Si(111) with one F bonded to every outermost Si atom, etch step (*Si)3Si• + HCl(g) → (*Si)3SiCl + H(g) (the dangling bond taking Cl from HCl), lateral cell area of 1.15 nm²; HSE06-D3(BJ)//r²SCAN+rVV10 with a ωB97M-V cluster correction (remark: r2SCAN+rVV10 missed its lab check on barriers; semilocal DFT tends to lower or remove radicals' barriers); activation barrier (from the adsorbed state) 1.08 eV; transition-state energy (relative to the separated reactants) 0.83 eV; reverse barrier (from the adsorbed products) 0.49 eV
cyclo[C(CHC)CCCHCH] adsorbed on Ru(10-15); r²SCAN+rVV10//rev-vdW-DF2 (remark: the same calculation in rev-vdW-DF2 missed its lab check); formation energy (against CH4(g) and H2(g)) 7.46 eV
anatase TiO$_{2}$ [I4$_{1}$/amd], interstitial ruthenium; DFT (r2SCAN) (remark: the spin is unsure; a lower state may be missing); unpaired electrons (charge +6) 2; unpaired electrons (charge +3) 1; unpaired electrons (charge +2) 0.0; unpaired electrons (charge 0) 0.0; local moment on the Ru atom (charge +6, in its PAW sphere) 1.34 μB; local moment on the Ru atom (charge +3, in its PAW sphere) 0.83 μB
the reaction cyclo[CH(O)CHCHCHCHCHCHCH]* → cyclo[C(O)CHCHCHCHCHCHCH]* + H* on Cu(111); rev-vdW-DF2; C-H distance in the transition state (breaking bond) 1.51 Å; magnitude of the transition state's imaginary frequency (rigid slab) 880 cm-1; net Bader charge on the adsorbate in the transition state -0.89 e; zero-point correction to the forward barrier -0.18 eV
cubic NiAl [Pm$\bar{3}$m], bound S–vacancy pair, with the vacancy on the Ni site,, S adjacent to 8 Al and 6 Ni; DFT (r2SCAN); vibrational energy ħω of S in the fixed host (lowest of three modes) 18 meV; vibrational energy ħω of S in the fixed host (middle of three modes) 18 meV; vibrational energy ħω of S in the fixed host (highest of three modes) 18 meV
amorphous InGaO_x (In/Ga = 1/1), In atom (bonded to 7 O; to 6 O without the defect; 3.21 Å from the defect) at interstitial H (charge +1; as a hydroxyl; nearest metals Ga at 2.4 Å, In at 2.7 Å, Ga at 3.0 Å, Ga at 3.0 Å and In at 3.1 Å); LAK on r²SCAN geometries (remark: such values missed their lab check, which had only other elements; a learned potential made the glass); quadrupole coupling C_Q of ¹¹⁵In -181 MHz
reaction in water in which HO$_{2}$⁻ oxidizes the Ge–Si bond of Ge(OSiH$_{3}$)(SiH$_{3}$)$_{2}$-SiH$_{3}$ (a molecular model of SiGe underneath its native oxide), reactants plus 3 explicit H2O, etchant conc. 1 M, multistep oxidative route; r²SCAN-D4/SMD//B3LYP-D4 (remark: this method missed its lab check; no saddle was found, so a constrained structure stands in for it); Gibbs energy of the first transition state relative to the separated reactants (Ge-O forms, 25 °C) 20.1 kJ/mol
gaseous RhI; PBE0-D3(BJ) (remark: spin-orbit coupling is treated only roughly); energy of the broken-symmetry singlet relative to the triplet 31.9 kJ/mol
dissociation of adsorbed SiC into C and Si adatoms on the Al-terminated Al$_{3}$Ta(110) surface; RPBE//rev-vdW-DF2 (remark: not checked against measurements); reaction energy (each species adsorbed separately) 1.28 eV
gas-phase reaction ZrEt(NMe2)3 → ZrH(NMe2)3 + C2H4; transition-state theory on PBE0-D3(BJ) (remark: not checked against measurements); log10 of the high-pressure rate constant in s⁻¹ (200 °C) -2.9; log10 of the high-pressure rate constant in s⁻¹ (300 °C) -0.2; log10 of the high-pressure rate constant in s⁻¹ (400 °C) 1.8
amorphous indium gallium zinc oxide with an atomic ratio of In:Ga:Zn = 2:1:1, O atom (bonded to 3 In and 1 Ga at 1.93 to 2.26 Å), melt-quench model no. 6, without defects; DFT (r2SCAN) (remark: such values missed their lab check; a learned potential made the glass); quadrupole coupling C_Q of ¹⁷O 1.71 MHz; field-gradient asymmetry η 0.31
Mo5Si3 [I4/mcm], Mo on Si's site paired with one Si vacancy; r²SCAN + transition-state theory with r²SCAN vibrations (remark: this method missed its lab check on diffusion in compounds; a lower path may exist); log10 of the defect's own diffusion coefficient in cm²/s at 300 °C (in the basal plane) -37.4
Al(CH$_{3}$CH(CH$_{2}$)CH$_{3}$)(acac)_ads → Al(CH$_{3}$CH(CH$_{2}$)CH$_{3}$)_ads + acac_ads on a RhAl(110) slab with a mixed Al/Rh surface layer, acac: acetylacetonate; rev-vdW-DF2 (remark: this method puts whole depositions too far uphill); reaction energy (each species adsorbed separately) 0.91 eV
gas-phase reaction Al(NEtMe)3 + NH3 → Al(NH2)(NEtMe)2 + HNEtMe; ωB97M-V//PBE0-D3(BJ) (remark: not checked against measurements); reaction enthalpy at 298 K -5.5 kJ/mol; Gibbs energy of reaction at 298 K and 1 bar -18 kJ/mol; Gibbs energy of reaction at 500 K and 1 bar -28 kJ/mol; Gibbs energy of reaction at 700 K and 1 bar -38 kJ/mol
the gas-phase dissociation C5F10O → CF3C(O)C(CF3)2 + F, parent molecule: perfluoro(3-methyl-2-butanone); PBE0-D3(BJ)//ωB97X-D3(BJ) (remark: not checked against measurements); bond dissociation energy at 0 K 4.23 eV
an adlayer of atomic N on Co(0001), 0.85 nm² cell; rev-vdW-DF2 (remark: not checked against measurements); mean formation energy per adsorbate (1.2 per nm², against N2(g)) -0.59 eV; mean formation energy per adsorbate (4.7 per nm², against N2(g)) -0.57 eV; mean formation energy per adsorbate (7.1 per nm², against N2(g)) -0.40 eV; mean formation energy per adsorbate (9.4 per nm², against N2(g)) -0.28 eV; mean formation energy per adsorbate (10.6 per nm², against N2(g)) -0.14 eV; mean formation energy per adsorbate (11.8 per nm², against N2(g)) -0.04 eV
TiSi2 [Fddd], C54 structure, axes b < a < c, in tension along [100], other stresses relaxed; DFT (r2SCAN); true tensile stress (at 11.2% tensile strain) 20.8 GPa; true tensile stress (at 11.6% tensile strain) 20.7 GPa; true tensile stress (at 11.9% tensile strain) 20.5 GPa; true tensile stress (at 12.2% tensile strain) 20.2 GPa; true tensile stress (at 12.5% tensile strain) 18.2 GPa
Zn in place of one Si atom in the top plane of the Ru/Si-terminated CsCl-type RuSi(110) surface; r²SCAN+rVV10 on rescaled rev-vdW-DF2 geometries (remark: the same calculation in rev-vdW-DF2 missed its lab check on pure metals); substitution energy (Zn taken from solid Zn, Si returned to solid Si) 0.57 eV; segregation energy (from the like site 4.2 Å deep, negative if this site is favored) -0.11 eV
free-standing (110) slab of tetragonal (P42/nmc) HfO$_{2}$ with 6 cation layers, (a, b, c) = (3.6, 3.6, 5.2) Å for indexing, 2:1 F-for-O exchange on both faces, 1 O replaced per face per 26 Å² cell; LDA on r²SCAN+rVV10 geometries (remark: not checked against measurements); energy of the crystal that it was cut from relative to the bulk monoclinic (P21/c) phase 114.6 meV per cation
gaseous SiH2I, name: iodosilyl radical; B2GP-PLYP-D3(BJ)//ωB97X-D3(BJ); adiabatic ionization energy 7.57 eV
amorphous In-Zn oxide (In:Zn = 1:5), Zn atom (bonded to 4 O at 1.92 to 2.23 Å), defect-free, quenched sample 2; DFT (r2SCAN) (remark: such values missed their lab check; a learned potential made the glass); quadrupole coupling C_Q of ⁶⁷Zn 22.5 MHz; field-gradient asymmetry η 0.86
monoclinic VO$_{3}$ [C2/m]; optB88-vdW//rev-vdW-DF2 (remark: has imaginary modes; open d shells are described poorly without a U; only collinear orders in a small cell were searched); net magnetic moment per formula unit 0.49 μB; largest atomic moment 0.97 μB
gas-phase reaction [AlMe2I]2 → 2 AlMe2I; a collision-limit estimate on PBE0-D3(BJ) (remark: not checked against measurements); log10 of an upper bound on the high-pressure rate constant in s⁻¹ (200 °C) 6.0; log10 of an upper bound on the high-pressure rate constant in s⁻¹ (300 °C) 8.3; log10 of an upper bound on the high-pressure rate constant in s⁻¹ (400 °C) 9.9
bare NiSi(010), in the setting Pnma, whose b is the shortest axis, N atom (bonded to 3 F, and to Ni of the surface) of intact adsorbed NF3, coverage 0.89 per nm²; r²SCAN ΔSCF on r²SCAN+rVV10 geometries (remark: not checked against measurements; the thin slab distorts; the surface is metastable, as it has a lower form; at best metastable, as a reacted form is lower); core-level N 1s binding-energy shift (relative to N bonded to 3 F in gaseous NF3, after adding the adsorbate-free surface's work function) -4.11 eV; initial-state part of the N 1s shift (relative to N bonded to 3 F in gaseous NF3, after adding the adsorbate-free surface's work function) 1.13 eV; final-state (screening) part of the N 1s shift (relative to N bonded to 3 F in gaseous NF3, after adding the adsorbate-free surface's work function) -5.24 eV
zinc-blende GaP [F-43m], Zn on Ga's site; hybrid DFT (HSE06); distance from the Zn atom to its nearest neighbour, P (charge -1) 2.35 Å; displacement of the Zn atom from the lattice site (charge -1) 0.00 Å
LaCl$_{3}$(10$\bar{1}$0), reaction La(CO)* + 3 Cl* → La vacancy + LaCl3(CO)(g) at a top La atom (originally bonded to 8 Cl), lateral cell area of 1.96 nm²; HSE06-D3(BJ)//r²SCAN+rVV10 (remark: not checked against measurements); desorption energy of the etch product 5.10 eV
the Σ3 (33-1)/(1 1 13)[1-10] asymmetric tilt grain boundary in fcc Ir; r²SCAN + Landauer transport (remark: this method missed its lab check; may not be converged); specific resistance 0.401 fΩ m²; mean electron reflection probability (incident from the (33-1) grain) 44.0 %; mean electron reflection probability (incident from the (1 1 13) grain) 45.1 %; Landauer conductance per area 1.110 ×10¹⁵ S/m²
MgAl2O4 spinel [Fd-3m], In on Mg's site; DD-RSH-CAM (remark: this method missed its lab check on levels); zero phonon line (hole capture at charge 0) 7.37 eV; relaxation energy (hole capture at charge 0) 1.24 eV; mean phonon energy (hole capture at charge 0) 91 meV; lower bound on the Huang Rhys factor (hole capture at charge 0) 13.6; classical barrier to nonradiative capture (hole capture at charge 0) 7.62 eV; emission peak if radiative (hole capture at charge 0) 6.14 eV
β-Si$_{3}$N$_{4}$(0001) (6.0 NH$_{2}$/nm², 6.0 NH/nm²), C atom (in C5H7O2, which has no bond to the surface; bonded to H and 2 C) of reacted acetylacetone (enol) (split into C5H7O2 (with no bond to the surface) and H (on N)), θ = 0.67 nm⁻²; r²SCAN+rVV10 (remark: other products may be lower); bond length C-H 1.08 Å; bond length C-C 1.41 Å; height above the adsorbate-free surface's top heavy atom 3.1 Å
the reaction AlH(iPr-amd)* → Al(iPr-amd)* + H* on Al-terminated θ-CuAl2(001), iPr-amd: N,N'-diisopropylacetamidinate; harmonic transition-state theory on optB88-vdW//rev-vdW-DF2 (remark: the same calculation in rev-vdW-DF2 missed its lab check on barriers); log10 of the forward rate constant in s⁻¹ (200 °C) 8.3; log10 of the forward rate constant in s⁻¹ (300 °C) 9.5; log10 of the forward rate constant in s⁻¹ (400 °C) 10.2; log10 of the backward rate constant in s⁻¹ (300 °C, per site at unit coverages) 13.0
tetragonal CaCu$_{2}$Ge$_{2}$ [I4/mmm]; TASK (remark: not checked against measurements); ballistic conductance per area (across the (001) plane) 0.672 ×10¹⁵ S/m²; ballistic conductance per area (across the (100) plane) 0.540 ×10¹⁵ S/m²; ballistic conductance per area (across the (110) plane) 0.537 ×10¹⁵ S/m²; ballistic conductance per area (across the (101) plane) 0.568 ×10¹⁵ S/m²; ballistic conductance per area (across the (111) plane) 0.551 ×10¹⁵ S/m²; ballistic conductance per area (mean over all planes) 0.592 ×10¹⁵ S/m²
the aqueous cleavage of the Si-N bond of Si(OH)3-NH2 (a cluster model of silicon nitride) by water, 6 further explicit waters, in pure water, associative path; ωB97M-V/SMD//B3LYP-D4 (remark: this method missed its lab check); electronic energy of the reactant complex relative to the separated reactants -56.3 kJ/mol; electronic energy of the first transition state relative to the separated reactants (Si-O forms) -24.9 kJ/mol; electronic energy of the first intermediate relative to the separated reactants (adduct) -28.6 kJ/mol; electronic energy of the second transition state relative to the separated reactants (H transfer) -22.0 kJ/mol; electronic energy of the second intermediate relative to the separated reactants (adduct) -18.3 kJ/mol; electronic energy of the third transition state relative to the separated reactants (2 H transfers) -14.6 kJ/mol